Rb2Tl12Te7 (space group P-6)
functional: DFT-HSE06
calculated bandgap: 0.97 eV